{"compound": "orthorhombic Ru2FeNb3Ti6", "space_group": "Cmmm", "method": "PET-OMat-S (machine-learned potential)", "remark": "without LO-TO splitting", "highest zone-center phonon [cm⁻¹]": 296}
{"compound": "tetragonal AgTa", "space_group": "P4/mmm", "method": "PBEsol", "calculated band gap [eV]": 0.00}
{"compound": "rhombohedral Tl2Pd3SeS", "space_group": "R3m", "method": "BEEF-vdW", "volume [Å³ per atom]": 22.2}
{"compound": "rhombohedral Pt7Nb6", "space_group": "R-3m", "method": "PBEsol", "volume [Å³ per atom]": 16.4}
{"compound": "RhPdIn2", "space_group": "P4/mmm", "system": "started as P4/mmm (form 1)", "method": "PET-OMat-S (machine-learned potential)", "elastic constant C44 [GPa]": 57.42, "Poisson's ratio (Hill average)": 0.389, "longitudinal speed of sound in a polycrystal [km/s]": 3.990, "transverse speed of sound in a polycrystal [km/s]": 1.704, "elastic Debye temperature [K]": 220.8}
{"compound": "tetragonal Hg3BeTe4", "space_group": "I-42m", "method": "SevenNet-0 (machine-learned potential)", "shear modulus (Hill average) [GPa]": 10.36, "Young's modulus (Hill average) [GPa]": 28.30, "elastic constant C11 [GPa]": 44.87, "elastic constant C12 [GPa]": 31.55, "elastic constant C13 [GPa]": 30.52, "elastic constant C33 [GPa]": 40.99}
{"compound": "orthorhombic Co2Cr", "space_group": "Cmcm", "method": "MEAM (force field)", "bulk modulus [GPa]": 196}
{"compound": "Al6NP4As", "space_group": "P3m1", "system": "at 4 GPa", "method": "r2SCAN", "volume [Å³ per atom]": 18.4}
{"compound": "rhombohedral Cd3PbS3Se", "space_group": "R3m", "method": "HSE06", "volume [Å³ per atom]": 28.7}
{"compound": "Pb3ZrTiRuO9", "space_group": "Amm2", "system": "+1.2% biaxial strain in the (100) plane", "method": "PBEsol+DMFT", "calculated band gap [eV]": 0.00}
{"compound": "MgSn5O6", "space_group": "P4mm", "method": "LDA", "electron effective mass [electron masses]": 0.37}
{"compound": "tetragonal AlCo2Ta2P", "space_group": "I-42d", "method": "HSE06", "volume [Å³ per atom]": 14.5}